r2SCAN molecular dynamics predicts that a recoiling Si atom in Si3N4 (β-Si3N4 structure, bonded to 4 N, 182-atom cell at 0 K, kicked about 3° off [11-20], 25° from pointing at a bonded neighbour, on a line that passes 0.7 Å from the N atom 1.6 Å ahead) (remark: not checked against measurements; from the kinematics of one head-on collision with a free atom) has a minimum H ion energy to give the threshold recoil (for any lasting damage) of 280 eV, a minimum He ion energy to give the threshold recoil (for any lasting damage) of 85.6 eV, a minimum B ion energy to give the threshold recoil (for any lasting damage) of 46.6 eV, a minimum F ion energy to give the threshold recoil (for any lasting damage) of 38.8 eV, a minimum Ar ion energy to give the threshold recoil (for any lasting damage) of 38.6 eV and a minimum As ion energy to give the threshold recoil (for any lasting damage) of 47.1 eV.
r2SCAN molecular dynamics gives a primary O recoil in cubic MgO (magnesium oxide) (Fm3̄m, no. 225) (bonded to 6 Mg, 184-atom cell at 0 K, kicked about 3° off [211], 33° from pointing at a bonded neighbour, on a line that passes 1.1 Å from the Mg atom 1.8 Å ahead) (remark: this method missed its lab check in oxides; the pseudopotentials are a few % off in the closest collision; from the kinematics of one head-on collision with a free atom) a minimum H ion energy to give the threshold recoil (for any lasting damage) of 317 eV, a minimum He ion energy to give the threshold recoil (for any lasting damage) of 111 eV, a minimum B ion energy to give the threshold recoil (for any lasting damage) of 73.6 eV, a minimum F ion energy to give the threshold recoil (for any lasting damage) of 71.3 eV, a minimum Ar ion energy to give the threshold recoil (for any lasting damage) of 86.7 eV and a minimum As ion energy to give the threshold recoil (for any lasting damage) of 122 eV.
r2SCAN molecular dynamics predicts that a primary Si recoil in SiO₂ (α-quartz structure, bonded to 4 O, 180-atom cell at 0 K, kicked along [0.5 0.5 -1 -0.51], 36° from pointing at a bonded neighbour, on a line that passes 0.7 Å from the O atom 3.4 Å ahead) (remark: this method missed its lab check in oxides; from the kinematics of one head-on collision with a free atom) has a minimum H ion energy to give the threshold recoil (for any lasting damage) of 280 eV, a minimum He ion energy to give the threshold recoil (for any lasting damage) of 85.6 eV, a minimum B ion energy to give the threshold recoil (for any lasting damage) of 46.6 eV, a minimum F ion energy to give the threshold recoil (for any lasting damage) of 38.8 eV, a minimum Ar ion energy to give the threshold recoil (for any lasting damage) of 38.6 eV and a minimum As ion energy to give the threshold recoil (for any lasting damage) of 47.1 eV.
r2SCAN molecular dynamics gives a recoiling Si atom in Si (Fd-3m) (bonded to 4 Si, 144-atom cell at 0 K, kicked about 3° off [-1-1-1], 69° from pointing at a bonded neighbour, on a line that passes 2.0 Å from the Si atom 4.0 Å ahead) (remark: not checked against measurements; may be too low, as the damage wasn't relaxed; from the kinematics of one head-on collision with a free atom) a minimum H ion energy to give the threshold recoil (for any lasting damage) of 77.7 eV, a minimum He ion energy to give the threshold recoil (for any lasting damage) of 23.8 eV, a minimum B ion energy to give the threshold recoil (for any lasting damage) of 13.0 eV, a minimum F ion energy to give the threshold recoil (for any lasting damage) of 10.8 eV, a minimum Ar ion energy to give the threshold recoil (for any lasting damage) of 10.7 eV and a minimum As ion energy to give the threshold recoil (for any lasting damage) of 13.1 eV.